Relaxed structures from a DFT study of Zn on Al's site near the interface of amorphous Al2O3 on amorphous InGaZnO4

They can include metastable forms and reference structures, such as a clean host or a free molecule. Learned potentials proposed many of the starting structures, and made any amorphous part.

A periodic cell (Al51Ga20In20O158Zn21, charge +1), relaxed in r2SCAN:
270
Lattice="11 0 0 0 11 0 0 0 25.6374" pbc="T T T"
O 7.636 9.482 0.219
Ga 8.232 3.722 0.304
O 0.332 9.931 0.291
Zn 6.875 0.22 0.611
Zn 3.495 0.534 0.627
In 2.718 3.946 0.607
O 5.767 7.234 0.667
O 0.141 1.601 1.087
O 5.805 3.193 1.122
Ga 5.748 5.344 1.094
In 3.653 7.565 1.07
O 9.31 5.118 1.196
O 1.473 7.787 1.15
In 9.422 9.067 1.165
In 0.163 6.182 1.331
O 3.911 5.441 1.381
O 3.372 9.796 1.504
O 3.134 2.176 1.627
O 8.733 2.633 1.729
Zn 10.486 3.365 1.826
Zn 1.522 9.683 1.936
O 5.718 0.278 2.183
O 0.784 0.875 2.204
O 0.992 4.38 2.296
Ga 5.773 2.072 2.533
O 9.704 7.492 2.592
O 8.924 10.536 2.632
O 6.484 5.546 2.867
Zn 8.519 5.756 2.966
O 4.389 7.731 3.088
Ga 10.436 0.222 3.383
Ga 2.833 1.969 3.42
In 4.426 9.899 3.38
O 0.486 9.649 3.61
Zn 8.718 2.778 3.69
O 1.121 6.669 3.655
O 7.054 1.92 3.882
O 4.594 2.658 3.873
Zn 5.046 4.659 4.002
O 2.971 0.27 4.063
Ga 1.4 4.822 4.056
Ga 10.801 7.907 4.05
O 9.337 4.477 4.279
Zn 2.963 7.099 4.27
In 6.125 7.331 4.318
O 6.171 9.406 4.39
In 7.572 10.895 4.406
O 1.724 2.938 4.473
O 10.035 1.484 4.613
O 3.253 5.174 4.589
O 8.013 6.909 5.054
Zn 1.771 10.12 5.088
O 3.094 8.767 5.18
Ga 5.739 2.335 5.5
O 6.226 4.148 5.518
Zn 0.117 2.832 5.704
O 8.97 10.099 5.749
O 10.749 8.022 5.835
O 0.845 4.828 5.912
In 8.293 4.989 5.995
O 6.693 0.891 6.114
O 5.156 6.774 6.125
In 2.804 3.933 6.359
O 4.153 2.232 6.572
In 8.772 8.206 6.73
Zn 0.337 6.431 6.822
O 0.983 10.665 6.774
In 9.927 0.442 7.02
In 3.994 8.23 6.99
Zn 2.768 0.842 7.147
O 9.727 2.568 7.149
O 1.495 2.461 7.223
Zn 5.662 5.328 7.381
O 9.444 6.216 7.432
O 4.212 10.326 7.403
O 1.85 7.545 7.625
O 7.43 4.41 7.813
O 7.03 8.765 7.817
In 6.382 10.798 7.825
Ga 0.901 9.142 7.86
O 3.998 4.451 8
O 8.397 0.356 8.484
Ga 4.374 2.671 8.543
O 10.178 8.897 8.489
In 8.041 2.545 8.567
O 6.035 1.871 8.682
In 0.231 3.061 8.811
O 3.321 1.126 9.123
Zn 8.509 5.516 9.06
O 4.239 8.248 9.112
O 10.885 1.003 9.304
O 5.953 6.051 9.286
Ga 3.874 10.133 9.314
O 1.962 9.683 9.354
Zn 2.263 7.518 9.596
O 9.441 3.838 9.679
In 6.343 8.101 9.68
Zn 1.597 0.492 9.975
O 1.652 3.935 10.014
O 5.667 10.38 9.951
Ga 9.994 7.948 10.107
O 8.324 7.09 10.236
Ga 4.705 5.248 10.345
O 4.502 3.387 10.39
O 0.475 6.936 10.402
In 9.338 0.202 10.473
Zn 5.982 1.383 10.593
O 7.912 1.743 10.694
O 3.195 6.338 10.784
Ga 2.832 3.016 11.176
O 9.738 9.362 11.316
O 2.076 1.407 11.567
In 1.186 5.345 11.63
In 9.137 3.056 11.722
O 3.439 9.329 11.746
O 5.418 5.885 12.028
Zn 7.502 6.379 11.994
Ga 4.241 7.471 11.96
O 5.946 8.41 11.99
O 5.144 1.215 12.281
O 10.974 3.647 12.301
Zn 5.087 10.294 12.283
O 10.054 1.006 12.456
O 8.107 4.663 12.465
O 2.774 4.175 12.585
Ga 0.855 1.277 12.899
Ga 9.81 8.955 13.136
Ga 2.303 9.12 13.223
O 8.332 7.768 13.283
Zn 4.328 4.848 13.415
O 0.553 8.299 13.399
O 3.23 7.362 13.467
O 0.51 5.645 13.64
Ga 5.939 2.018 13.681
O 7.805 2.205 13.745
O 1.53 10.775 13.748
Ga 6.711 8.455 13.806
O 5.862 3.821 14.017
O 6.289 10.216 14.039
Al 0.036 4.01 14.095
Al 7.712 4.092 14.082
O 0.726 2.355 14.349
Al 0.631 7.026 14.644
O 9.52 10.003 14.617
In 9.321 1.111 14.767
O 9.392 3.828 14.859
O 3.121 9.279 15.024
O 7.433 5.609 15.052
O 5.703 7.623 15.21
O 4.098 5.713 15.301
Al 3.627 7.543 15.278
O 5.321 1.46 15.371
Al 1.938 10.5 15.475
O 10.219 7.306 15.65
Al 6.193 10.945 15.648
O 3.042 3.401 15.747
O 1.969 6.802 15.723
Al 5.787 5.73 15.813
Al 1.376 2.521 16.046
O 0.665 4.27 15.97
Al 2.441 5.061 16.029
Al 8.647 6.544 15.997
O 7.825 0.36 16.204
O 2.236 1.008 16.247
Al 9.829 9.048 16.156
O 8.144 8.28 16.299
O 0.529 9.713 16.26
Al 4.577 2.786 16.362
O 10.489 1.903 16.532
Al 9.759 3.602 16.665
O 5.702 4.137 16.754
O 5.533 9.77 16.766
Al 6.49 8.231 16.908
O 8.036 2.877 17.236
O 8.923 5.206 17.174
O 3.941 7.696 17.252
O 6.605 6.405 17.369
Al 7.234 4.402 17.596
Al 7.859 1.21 17.749
O 2.78 10.228 17.711
O 2.479 5.222 17.81
Al 4.203 9.331 17.826
O 4.274 1.985 17.895
Al 1.051 9.649 17.949
O 1.526 2.612 17.996
Al 2.632 1.091 18.09
Al 2.698 6.899 18.266
O 10.12 9.164 18.31
Al 10.854 1.813 18.549
O 10.318 3.583 18.477
O 1.347 8.007 18.457
O 6.453 0.571 18.619
Al 1.135 4.319 18.636
O 0.846 0.222 18.737
O 9.278 0.866 18.729
O 6.705 8.524 18.688
O 0.134 5.813 18.918
Al 9.434 5.135 19.129
Al 7.183 6.822 19.131
Al 10.681 7.532 19.13
O 8.935 6.933 19.226
O 7.469 4.805 19.307
Al 5.1 1.575 19.435
Al 9.451 10.323 19.545
O 4.535 9.366 19.621
Al 6.358 9.998 19.758
O 3.292 0.958 19.864
O 3.425 6.752 19.885
O 0.419 1.911 20.343
O 1.82 4.223 20.336
O 5.996 2.838 20.434
O 5.957 6.417 20.367
O 7.987 10.165 20.454
Al 0.986 0.217 20.605
Al 4.818 7.774 20.713
O 5.529 0.388 20.838
Al 6.202 4.654 20.806
O 2.094 9.776 20.808
O 9.681 4.911 20.885
O 0.082 7.686 20.872
O 10.459 10.362 20.95
Al 3.75 10.543 20.882
Al 2.906 5.471 20.991
O 6.163 8.812 21.44
Al 1.148 2.999 21.457
O 4.357 4.626 21.612
Al 10.927 6.037 21.579
Al 1.681 8.216 21.728
Al 6.565 1.662 21.797
O 1.695 6.262 22.03
O 3.586 8.142 22.014
Al 7.578 9.625 22.089
O 8.277 2.241 22.195
Al 9.04 3.95 22.269
O 7.306 4.791 22.303
O 0.992 0.474 22.44
O 2.603 2.584 22.491
O 10.925 3.603 22.526
Al 10.607 10.234 22.725
O 3.809 10.953 22.711
Al 4.115 3.438 22.9
O 9.078 9.126 22.937
O 6.927 0.082 22.956
O 5.575 2.43 23.085
O 10.042 6.114 23.124
Al 2.441 0.953 23.21
O 0.767 8.886 23.269
O 5.141 6.404 23.619
Al 4.185 7.827 23.623
Al 6.716 5.738 23.697
Al 5.299 10.776 23.672
Al 9.366 7.565 23.8
Al 8.678 1.746 23.875
O 10.004 0.544 24.101
Zn 10.962 4.564 24.154
O 7.673 7.192 24.173
O 5.37 9.089 24.222
O 9.195 3.482 24.301
O 4.073 3.5 24.673
O 2.844 7.99 24.732
O 2.036 0.859 24.89
Al 5.638 2.545 24.993
Al 1.08 8.399 25.026
O 5.082 0.768 25.128
O 7.412 1.851 25.132
O 6.797 4.737 25.198
Al 6.61 8.228 25.17
Al 0.358 0.563 25.285
O 10.311 7.709 25.302
O 1.176 5.058 25.418

A periodic cell (Al51Ga20In20O158Zn21, net moment 1 μB), relaxed in r2SCAN:
270
Lattice="11 0 0 0 11 0 0 0 25.6374" pbc="T T T"
O 7.593 9.456 0.224
Ga 8.353 3.809 0.311
O 0.266 9.914 0.28
In 2.589 3.914 0.514
O 5.705 7.169 0.641
Zn 6.994 0.235 0.722
Zn 3.557 0.51 0.707
In 9.43 9.054 1.036
Ga 5.71 5.283 1.097
O 9.023 5.377 1.087
In 0.018 6.119 1.1
In 3.572 7.469 1.095
O 5.879 3.219 1.201
O 1.395 7.747 1.151
O 3.866 5.353 1.397
O 9.093 2.698 1.607
Zn 10.997 2.905 1.622
O 3.346 9.793 1.623
O 3.144 2.17 1.673
O 0.432 0.967 1.79
Zn 1.469 9.643 1.876
O 0.93 4.478 2.203
O 5.837 0.266 2.376
O 8.788 10.599 2.449
O 9.665 7.551 2.534
Ga 5.791 2.101 2.586
O 6.433 5.561 2.876
Zn 8.492 5.826 2.944
Ga 10.356 0.296 3.099
O 4.316 7.689 3.101
Ga 2.85 2.012 3.458
Zn 8.849 2.887 3.505
O 0.397 9.733 3.525
In 4.285 9.869 3.507
O 1.073 6.726 3.74
O 7.164 2.087 3.832
O 4.603 2.684 3.911
Zn 4.987 4.696 3.949
Ga 1.344 4.878 3.981
Ga 10.745 7.979 3.979
In 7.379 10.916 4.136
O 2.932 0.359 4.205
O 9.36 4.555 4.266
Zn 2.895 7.115 4.291
In 6.051 7.315 4.298
O 1.645 3.007 4.375
O 10.094 1.47 4.495
O 6.034 9.38 4.494
O 3.215 5.186 4.586
O 7.945 6.908 5.019
Zn 1.607 10.186 5.044
O 2.966 8.832 5.142
Ga 5.729 2.432 5.505
O 6.171 4.245 5.531
O 8.77 10.061 5.482
Zn 0.12 2.951 5.651
O 10.658 8.125 5.786
O 0.848 4.899 5.91
O 6.596 0.9 5.954
In 8.273 4.997 5.962
O 5.069 6.828 6.134
In 2.795 4.043 6.389
In 9.766 0.547 6.485
O 4.154 2.337 6.602
In 8.669 8.244 6.604
Zn 0.282 6.525 6.735
O 0.821 10.749 6.732
In 3.882 8.287 6.944
O 9.728 2.629 7.038
Zn 2.748 0.926 7.079
O 1.5 2.511 7.171
O 4.144 10.392 7.316
Zn 5.644 5.379 7.36
O 9.4 6.3 7.401
O 1.743 7.67 7.607
In 6.34 10.824 7.672
O 7.423 4.424 7.794
O 7.034 8.819 7.81
Ga 0.801 9.278 7.872
O 8.424 0.415 8.142
O 3.991 4.513 8.058
In 8.075 2.551 8.508
Ga 4.396 2.705 8.56
O 10.101 9.039 8.599
O 6.063 1.876 8.655
In 0.237 3.037 8.777
Zn 8.526 5.508 9.024
O 3.313 1.16 9.116
O 4.181 8.319 9.059
Ga 3.858 10.216 9.221
O 5.919 6.105 9.258
O 1.934 9.752 9.335
O 10.924 1.122 9.556
O 9.437 3.809 9.644
Zn 2.233 7.597 9.572
In 6.293 8.138 9.649
O 5.675 10.387 9.832
O 1.693 3.87 9.994
In 9.334 10.924 9.985
Zn 1.627 0.513 10.09
Ga 9.969 7.886 10.1
O 8.299 7.058 10.223
Ga 4.66 5.272 10.29
O 0.465 6.903 10.348
O 4.524 3.405 10.392
Zn 6.096 1.274 10.558
O 8.048 1.51 10.582
O 3.175 6.39 10.751
Ga 2.868 2.98 11.197
O 9.73 9.351 11.27
In 1.185 5.297 11.555
O 2.181 1.36 11.694
In 9.202 2.847 11.692
O 3.38 9.348 11.81
Zn 7.504 6.262 11.945
Ga 4.21 7.494 11.949
O 5.416 5.915 11.99
O 5.886 8.472 11.956
O 5.195 1.216 12.235
O 10.992 3.607 12.243
Zn 5.009 10.317 12.344
O 8.127 4.528 12.383
O 2.809 4.21 12.544
O 10.097 1.044 12.742
Ga 0.922 1.235 13.012
Ga 9.78 8.931 13.06
O 8.292 7.732 13.217
Ga 2.289 9.119 13.305
Zn 4.332 4.895 13.403
O 0.54 8.283 13.371
O 3.259 7.347 13.496
O 0.53 5.607 13.564
Ga 5.899 2.039 13.678
O 7.751 2.173 13.747
Ga 6.677 8.431 13.749
O 1.512 10.73 13.914
O 5.858 3.852 14.012
Al 0.098 3.965 14.03
Al 7.75 4.037 14.031
O 6.244 10.181 14.066
O 0.995 2.455 14.334
O 9.476 9.947 14.546
Al 0.646 6.969 14.571
In 9.3 1.089 14.751
O 9.446 3.752 14.805
O 7.487 5.538 15.053
O 3.101 9.218 15.111
O 5.754 7.584 15.221
Al 3.619 7.493 15.316
O 5.309 1.448 15.372
O 4.105 5.694 15.36
O 10.207 7.241 15.537
O 1.946 6.767 15.7
Al 1.927 10.418 15.653
Al 6.187 10.93 15.665
Al 5.819 5.679 15.791
O 3.074 3.414 15.869
O 0.664 4.269 15.954
Al 8.66 6.504 16.006
Al 9.832 8.974 15.973
Al 1.442 2.505 16.07
Al 2.399 5.051 16.09
O 7.831 0.349 16.207
O 2.272 0.969 16.318
Al 4.6 2.752 16.418
O 8.213 8.251 16.357
O 0.433 9.659 16.397
O 10.571 1.889 16.511
Al 9.887 3.618 16.607
O 5.747 4.096 16.763
O 5.539 9.736 16.794
Al 6.537 8.212 16.925
O 8.133 2.864 17.237
O 9.008 5.2 17.191
O 3.922 7.645 17.3
O 6.675 6.376 17.352
Al 7.293 4.367 17.567
O 2.703 10.107 17.731
Al 7.908 1.197 17.762
Al 4.192 9.294 17.846
O 4.316 1.917 17.931
O 2.316 5.255 17.881
O 1.591 2.584 18.04
Al 0.946 9.558 18.116
Al 2.645 1.037 18.153
O 10.456 3.645 18.415
Al 2.712 6.882 18.367
Al 10.907 1.81 18.54
O 1.257 7.846 18.543
O 6.509 0.551 18.636
O 9.331 0.885 18.75
O 6.773 8.487 18.709
O 10.193 9.141 18.7
O 0.874 0.221 18.803
Al 1.226 4.213 18.845
Al 9.445 5.018 19.176
Al 7.213 6.777 19.152
O 7.446 4.778 19.285
O 8.989 6.798 19.334
Al 10.665 7.52 19.441
Al 5.145 1.532 19.481
O 4.567 9.348 19.626
O 0.141 5.63 19.72
Al 9.486 10.41 19.706
Al 6.397 9.973 19.788
O 3.327 0.924 19.904
O 3.495 6.732 19.943
O 0.479 1.997 20.346
O 2.132 4.107 20.397
O 5.98 6.386 20.376
O 6.025 2.798 20.478
O 7.993 10.221 20.525
Al 1.005 0.281 20.686
O 9.236 4.155 20.727
Al 6.182 4.612 20.841
Al 4.875 7.777 20.752
O 2.086 9.822 20.848
O 5.559 0.348 20.864
Al 3.783 10.517 20.959
Al 3.037 5.465 21.089
O 0.132 7.725 21.121
O 10.456 10.517 21.119
O 6.236 8.775 21.435
Al 1.293 2.977 21.508
O 4.455 4.591 21.7
Al 0.158 5.927 21.651
Al 1.718 8.297 21.831
Al 6.611 1.63 21.871
O 3.642 8.282 22.02
O 1.868 6.314 22.109
Al 7.597 9.634 22.15
O 8.26 2.248 22.334
O 0.112 4.072 22.259
O 7.203 4.811 22.348
O 1.032 0.65 22.483
Al 8.907 4.131 22.476
O 2.636 2.603 22.665
O 9.696 6.021 22.732
O 3.862 10.994 22.768
Al 10.64 10.341 22.89
O 6.928 0.061 23.014
Al 4.179 3.411 22.995
O 9.092 9.127 22.977
O 5.602 2.373 23.158
O 0.86 9.024 23.313
Al 2.478 0.922 23.353
O 5.058 6.446 23.593
Al 6.607 5.75 23.732
Al 9.299 7.47 23.657
Al 4.163 7.902 23.656
Al 5.328 10.827 23.782
Al 8.748 1.753 23.957
O 10.063 0.57 24.229
O 9.257 3.558 24.23
Zn 0.232 4.03 24.235
O 7.617 7.167 24.175
O 5.364 9.116 24.264
O 4.138 3.504 24.752
O 2.844 8.035 24.776
O 2.16 0.462 24.979
Al 1.069 8.426 25.023
Al 5.744 2.608 25.068
O 6.733 4.628 25.139
O 10.325 7.632 25.116
O 7.509 1.896 25.228
O 1.24 5.285 25.216
Al 6.576 8.206 25.199
O 5.193 0.794 25.27
O 0.728 2.581 25.432
Al 0.485 0.764 25.562

A periodic cell (Al51Ga20In20O158Zn21, charge -1), relaxed in HSE06:
270
Lattice="11 0 0 0 11 0 0 0 25.6374" pbc="T T T"
O 0.263 9.932 0.241
Ga 8.353 3.813 0.272
O 7.571 9.451 0.252
In 2.597 3.899 0.497
Zn 6.934 0.242 0.629
O 5.67 7.187 0.64
Zn 3.55 0.533 0.664
Ga 5.696 5.298 1.072
O 9.026 5.365 1.087
In 3.546 7.463 1.077
In 9.419 9.077 1.058
O 5.846 3.21 1.167
In 0.013 6.134 1.171
O 1.394 7.771 1.164
O 3.858 5.351 1.366
O 9.06 2.705 1.598
Zn 10.975 2.892 1.625
O 3.345 9.823 1.603
O 3.123 2.178 1.673
O 0.418 0.944 1.783
Zn 1.463 9.69 1.837
O 5.846 0.278 2.334
O 0.859 4.466 2.279
O 9.668 7.553 2.549
O 8.822 10.565 2.506
Ga 5.809 2.101 2.559
O 6.405 5.576 2.863
Zn 8.473 5.811 2.926
Ga 10.379 0.289 3.121
O 4.297 7.702 3.08
Ga 2.867 2.01 3.459
Zn 8.843 2.876 3.501
O 0.426 9.733 3.532
In 4.289 9.877 3.46
O 7.16 2.064 3.828
O 1.079 6.728 3.757
O 4.621 2.672 3.894
Zn 4.989 4.68 3.949
Ga 1.35 4.876 4.008
Ga 10.761 7.989 3.972
In 7.383 10.911 4.124
O 2.948 0.349 4.184
O 9.296 4.553 4.277
Zn 2.898 7.12 4.283
In 6.023 7.327 4.281
O 1.699 3.002 4.426
O 6.035 9.386 4.425
O 10.116 1.47 4.509
O 3.22 5.189 4.594
O 7.896 6.917 5.027
Zn 1.635 10.181 5.053
O 2.986 8.827 5.153
Ga 5.733 2.417 5.495
O 6.166 4.23 5.531
O 8.746 10.076 5.51
Zn 0.143 2.941 5.683
O 10.628 8.122 5.772
O 0.854 4.898 5.919
O 6.601 0.891 5.955
In 8.236 5.02 5.956
O 5.076 6.85 6.132
In 2.804 4.018 6.373
In 9.772 0.537 6.496
O 4.172 2.325 6.6
In 8.649 8.236 6.573
Zn 0.276 6.54 6.729
O 0.822 10.738 6.739
In 3.888 8.298 6.944
Zn 2.774 0.939 7.107
O 9.76 2.592 7.07
O 1.517 2.522 7.208
O 4.173 10.396 7.309
Zn 5.635 5.389 7.368
O 9.386 6.315 7.382
O 1.733 7.692 7.627
In 6.381 10.829 7.676
O 7.44 4.423 7.788
O 7.067 8.826 7.82
Ga 0.822 9.305 7.921
O 3.994 4.498 8.017
O 8.45 0.421 8.167
In 8.102 2.557 8.521
Ga 4.428 2.719 8.565
O 6.096 1.894 8.675
O 10.144 9.072 8.679
In 0.251 3.022 8.813
Zn 8.554 5.514 9.017
O 4.209 8.33 9.038
O 3.353 1.167 9.122
Ga 3.898 10.224 9.2
O 5.928 6.115 9.265
O 1.985 9.773 9.35
O 10.973 1.113 9.591
O 9.447 3.8 9.648
Zn 2.252 7.6 9.584
In 6.307 8.142 9.647
O 5.712 10.383 9.798
O 1.659 3.915 10.024
In 9.382 10.927 10.001
Zn 1.685 0.52 10.137
O 8.329 7.062 10.235
Ga 9.987 7.914 10.168
Ga 4.699 5.302 10.345
O 4.513 3.445 10.38
O 0.486 6.934 10.416
Zn 6.151 1.237 10.565
O 8.1 1.502 10.601
O 3.224 6.432 10.76
Ga 2.861 3.041 11.193
O 9.743 9.377 11.332
In 1.177 5.331 11.62
O 2.189 1.429 11.717
In 9.209 2.846 11.738
O 3.386 9.363 11.853
O 5.448 5.936 12.014
Zn 7.546 6.273 11.978
Ga 4.231 7.521 11.977
O 5.898 8.489 11.956
O 5.255 1.218 12.241
O 10.957 3.686 12.278
O 8.126 4.52 12.396
Zn 4.994 10.332 12.415
O 2.831 4.275 12.526
O 10.134 1.083 12.796
Ga 0.956 1.271 13.061
Ga 9.795 8.946 13.133
O 8.301 7.761 13.22
Ga 2.289 9.107 13.339
Zn 4.359 4.91 13.425
O 0.543 8.283 13.445
O 3.274 7.354 13.51
Ga 5.939 2.042 13.694
O 0.559 5.629 13.65
O 7.787 2.182 13.776
Ga 6.691 8.441 13.765
O 1.555 10.754 13.915
O 5.881 3.847 14.011
Al 0.073 3.999 14.071
Al 7.765 4.057 14.056
O 6.252 10.191 14.073
O 1.027 2.533 14.34
O 9.497 9.941 14.625
Al 0.635 6.987 14.674
In 9.31 1.07 14.791
O 9.447 3.795 14.841
O 7.485 5.582 15.028
O 3.126 9.23 15.105
O 5.744 7.607 15.208
O 4.138 5.7 15.344
Al 3.655 7.508 15.325
O 5.321 1.453 15.374
O 10.201 7.245 15.648
O 1.985 6.775 15.737
Al 1.97 10.443 15.656
Al 6.189 10.934 15.674
O 3.088 3.411 15.841
Al 5.842 5.683 15.805
Al 1.423 2.529 16.087
O 0.679 4.273 16.078
Al 2.463 5.055 16.086
Al 8.623 6.507 16.079
Al 9.839 8.985 16.101
O 7.826 0.322 16.219
O 2.266 1.006 16.31
Al 4.604 2.76 16.418
O 8.18 8.267 16.359
O 0.492 9.669 16.366
O 10.541 1.873 16.453
Al 9.831 3.568 16.659
O 5.759 4.098 16.758
O 5.53 9.753 16.786
Al 6.505 8.219 16.922
O 8.084 2.801 17.243
O 8.931 5.13 17.182
O 6.669 6.393 17.33
O 3.97 7.666 17.289
Al 7.285 4.31 17.61
O 2.747 10.169 17.689
Al 7.904 1.148 17.778
O 4.309 1.94 17.934
O 2.526 5.221 17.852
Al 4.203 9.309 17.854
O 1.546 2.587 18.047
Al 2.645 1.062 18.147
Al 1.005 9.592 18.075
Al 2.742 6.881 18.335
O 10.332 3.52 18.484
O 1.382 7.955 18.547
O 10.195 9.114 18.522
O 6.491 0.53 18.641
Al 10.896 1.796 18.636
Al 1.159 4.311 18.634
O 9.335 0.813 18.745
O 6.702 8.484 18.703
O 0.883 0.211 18.817
O 0.126 5.757 18.876
Al 7.193 6.774 19.132
Al 9.449 5.076 19.16
O 8.938 6.866 19.225
Al 10.696 7.45 19.245
O 7.441 4.767 19.3
Al 5.133 1.516 19.477
O 4.542 9.348 19.636
Al 9.491 10.305 19.65
Al 6.375 9.959 19.796
O 3.341 0.898 19.883
O 3.474 6.737 19.939
O 1.905 4.23 20.316
O 0.46 1.917 20.42
O 5.963 6.391 20.364
O 6.006 2.804 20.455
O 8 10.148 20.488
Al 0.981 0.207 20.71
Al 6.18 4.625 20.81
Al 4.847 7.761 20.751
O 2.068 9.761 20.841
O 5.57 0.353 20.864
O 9.661 4.815 20.881
Al 3.754 10.483 20.939
Al 2.948 5.471 21.048
O 0.094 7.51 20.969
O 10.449 10.383 21.08
O 6.2 8.788 21.442
Al 1.263 3.025 21.466
O 4.379 4.576 21.64
Al 6.62 1.659 21.827
Al 0.008 5.802 21.761
Al 1.648 8.177 21.768
O 3.608 8.233 22.013
O 1.797 6.281 22.11
Al 7.59 9.623 22.128
O 8.288 2.308 22.233
O 7.212 4.836 22.318
Al 8.957 4.205 22.405
O 1.007 0.489 22.512
O 2.648 2.515 22.534
O 0.249 4.007 22.464
O 3.854 10.962 22.736
Al 4.147 3.377 22.924
Al 10.617 10.275 22.88
O 6.955 0.084 22.98
O 9.06 9.114 22.998
O 5.606 2.389 23.116
O 9.773 6.005 23.054
Al 2.459 0.884 23.302
O 0.766 8.873 23.275
O 5.059 6.452 23.594
Al 4.146 7.9 23.641
Al 6.611 5.759 23.712
Al 5.333 10.832 23.717
Al 9.287 7.497 23.768
Al 8.74 1.787 23.885
O 10.033 0.58 24.193
O 9.222 3.554 24.207
O 7.588 7.184 24.197
O 5.355 9.129 24.239
Zn 0.199 4.079 24.338
O 4.097 3.474 24.689
O 2.832 8.046 24.776
O 2.153 0.498 24.949
Al 5.732 2.622 25.019
Al 1.047 8.407 25.021
O 6.712 4.641 25.131
O 5.181 0.798 25.209
O 7.49 1.906 25.168
O 10.28 7.681 25.233
Al 6.544 8.219 25.197
O 1.244 5.303 25.336
Al 0.469 0.776 25.524
O 0.721 2.586 25.47
